Calculated properties

rhombohedral TiBaO$_3$, substitutional Mo impurity at the Ti site by DD-RSH-CAM -> nearest-neighbour Mo–O distance, charge state +2 1.82 angstrom, displacement of Mo from the lattice site in charge state +2 0.16 angstrom, nearest-neighbour Mo–O distance, charge state +1 1.84 angstrom, displacement of Mo from the lattice site in charge state +1 0.15 angstrom, nearest-neighbour Mo–O distance, charge state 0 1.95 angstrom, displacement of Mo from the lattice site in charge state 0 0.14 angstrom